First-principles data

## Y₂InN₃ (Immm)
LAK results
remark: doubtful
directionally averaged hole effective mass (harmonic mean): 0.593 mₑ

## BaSrZrTiO₆ (Pmm2)
rSCAN results
remark: doubtful
directionally averaged hole effective mass (harmonic mean): 1.447 mₑ

## cubic perovskite PbZrO₃
DFT-LDA results
remark: doubtful
directionally averaged hole effective mass (harmonic mean): 1.609 mₑ

## InScZnO₄ (R3m), ε_biax = +1% in the (0001) plane
DFT-LDA results
remark: doubtful
directionally averaged hole effective mass (harmonic mean): 2.139 mₑ

## GeSi₃O₈ (P3), ε_biax = -2% in the (112̄0) plane
PW91 results
directionally averaged hole effective mass (harmonic mean): 1.836 mₑ

## Al₂AsSb (R3m)
DFT (PBE) results
directionally averaged hole effective mass (harmonic mean): 0.176 mₑ
VRH shear modulus G: 33.07 GPa
E_VRH: 82.93 GPa
elastic stiffness coefficient c11: 104.7 GPa
elastic stiffness coefficient c12: 33.30 GPa

## MgCdPb₂O₄ (Pm), +1.8% shear deformation between [001] and [010]
DFT (PBE) results
remark: doubtful
directionally averaged hole effective mass (harmonic mean): 2.774 mₑ

## Ge₂As₂Te₅ (P3̄m1)
rev-vdW-DF2 results
remark: doubtful: the k-points may have missed a band edge, or a crossing of bands
directionally averaged hole effective mass (harmonic mean): 0.070 mₑ